Q: What does DFT (PBEsol) give for the (001) surface of B20 CoGe (P213) (7.0 Å film) (remark: doubtful: it includes the strain energy of another functional's geometry)?
A: The surface formation energy is 1.6 J/m^2.

Q: What does DFT (PBEsol) give for the (110) surface of Mo2 W1 (I4/mmm) (slab thickness = 6.6 Å)?
A: The calculated band gap is 0.0 eV.

Q: What does r2SCAN meta-GGA give for Pd4 S1 (P-42₁c)?
A: The density of electronic states g(E) within roughly 0.4 eV on either side of the Fermi level is 0.551 states/eV per atom.

Task: estimate the PET-OMat-S (machine-learned potential) result for Pd1 Pt1 Te2 (P2₁/m) (remark: without LO-TO splitting).
Answer: highest Γ-point phonon frequency 182 cm-1

Task: estimate the DFT (PBEsol) result for the neutral Asᵢ defect in ordered NiAs₀.₅Sb₀.₅ (P-6m2) (relative to the pure elements, supercell of 32 atoms).
Answer: defect formation energy 2.9 eV

Task: estimate the WC result for the (0001) surface of hexagonal VSi₂ (slab thickness = 12.6 Å).
Answer: density of electronic states g(E) within roughly 0.2 eV on either side of the Fermi level 0.634 states/eV per atom, spin polarization P close to the Fermi level -5.45 % and largest local spin magnetic moment μ_spin 0.865 μ_B

Task: estimate the DFT (PBEsol) result for the (110) surface of B2 MgRh (slab thickness = 13.1 Å).
Answer: calculated band gap 0.0 eV

Q: What does DFT (PBEsol) give for the Ge_Ga defect in ordered Ga₀.₅Al₀.₅ (R-3m) (1 out of 16) (remark: doubtful)?
A: The density of electronic states g(E) within roughly 0.4 eV on either side of the Fermi level is 0.385 states/eV per atom.